{"compound": "clean Ru(0001) surface", "system": "reaction [C4H11O3Si]H* + Ru(EtCp)2 → [C4H11O3Si]Ru(EtCp)* + EtCpH (Ru(EtCp)2 = bis(ethylcyclopentadienyl)ruthenium) at a full inhibitor layer of butyltrihydroxysilane (bound by Si(nBu)(OH)3 → SiC4H11O3* + ½ H2; 5.1 per nm²), lateral cell area 1.57 nm², under 10 Pa of gas", "method": "transition-state theory on optB88-vdW//r2SCAN+rVV10", "remark": "not checked against measurements; from a constrained structure, not a true saddle; with estimated vibrations", "log10(k/s⁻¹) from the adsorbed state at 250 °C": -33.3}
{"compound": "Mo(110), with half a layer of O in threefold hollows (2×1)", "system": "reaction Ru(dmbd)(CO)3 → C9H9O3Ru* + H* (by C-H scission, on the surface's metal atoms; Ru(dmbd)(CO)3 = tricarbonyl(2,3-dimethylbutadiene)ruthenium), 1.12 nm² cell, gas at 10 Pa", "method": "transition-state theory on optB88-vdW//r2SCAN+rVV10", "remark": "r2SCAN+rVV10 missed its lab check on sticking probabilities; includes a rearrangement of the surface", "log10(k/s⁻¹) from the adsorbed state at 250 °C": -2.5}
{"compound": "model ruthenium native oxide, disordered RuO2 on Ru(0001), OH density 3.8 per nm²", "system": "reaction [C5H7O2]* + MoCl5 → Cl* + [C5H7O2]MoCl4* at a full inhibitor layer of acetylacetone (enol) (bound by Hacac + OH* → C5H7O2* + H2O; 2.5 per nm²), lateral cell area 1.57 nm², under 10 Pa of gas", "method": "transition-state theory on optB88-vdW//r2SCAN+rVV10", "remark": "not checked against measurements; from a constrained structure, not a true saddle; its electronic state is in doubt; one patch of a glass that a learned potential made; the product can fall back, so it assumes a further step that takes 1 s; the top may be a constrained point on the way into the layer; with estimated vibrations", "lg(r_net / s⁻¹) per site, competing pathways excluded, T = 250 °C": -19.8, "lg(r_net / s⁻¹) per site, competing pathways excluded, T = 400 °C": -16.9, "lg(r_net / s⁻¹) per site, competing pathways excluded, T = 550 °C": -16.4}
{"compound": "methylated amorphous SiO2 (a model of SiOCH), with 2.8 Si-CH3 and 1.4 OH per nm²", "system": "Si(NCO)4 adsorbed on a full inhibitor layer of (dimethylamino)trimethylsilane (bound by SiMe3(NMe2) + H* → SiC3H9* + C2H7N; 0.7 per nm²), 1.45 nm² cell", "method": "ωB97M-V//r2SCAN+rVV10", "remark": "not checked against measurements; one patch of a glass that a learned potential made; the slab may have a lower form", "molecular E_ads, negative for exothermic adsorption [eV]": -0.82}